First-principles data

## Cu2AlCl6 [P-1, no. 2]
r2SCAN+U+rVV10 results
energy of formation: -1.16 eV/atom

## Fe3AuN [Pm-3m, no. 221]
DFT (r2SCAN) results
energy of formation: -0.08 eV/atom

## Hg2ZnCl6 [C2/c, no. 15]
r2SCAN+rVV10 results
energy of formation: -0.99 eV/atom

## NbPd6Sb [P4/mmm]
DFT (r2SCAN) results
energy of formation: -0.39 eV/atom

## La4Re6O19 [I23, no. 197]
DFT (r2SCAN) results
energy of formation: -2.47 eV/atom

## Ti4NiRh3 [P4/mmm, no. 123]
DFT (r2SCAN) results
energy of formation: -0.68 eV/atom

## C18H20N2O4S2 [P-1]
r2SCAN+rVV10 results
energy of formation: -0.17 eV/atom

## Ni5CuGe3 [P6_3/mcm, no. 193]
DFT (r2SCAN) results
energy of formation: -0.20 eV/atom

## La2MgPt2Al3 [Cm]
DFT (r2SCAN) results
energy of formation: -0.93 eV/atom

## La3Ru2Si4 [C2/m, no. 12]
DFT (r2SCAN) results
energy of formation: -0.80 eV/atom

## FrCdSbTe3 [P2_1/m, no. 11]
r2SCAN+rVV10 results
energy of formation: -0.59 eV/atom

## α-Pt12Si5
DFT (r2SCAN) results
energy of formation: -0.61 eV/atom

## MgHf2Nb [P4/mmm]
DFT (r2SCAN) results
energy of formation: 0.09 eV/atom

## YZn9In2 [R-3m, no. 166]
DFT (r2SCAN) results
energy of formation: -0.12 eV/atom

## Ti2SnC [R-3m, no. 166]
DFT (r2SCAN) results
energy of formation: -0.75 eV/atom

## Sc5Fe2In4 [Pbam, no. 55]
DFT (r2SCAN) results
energy of formation: -0.36 eV/atom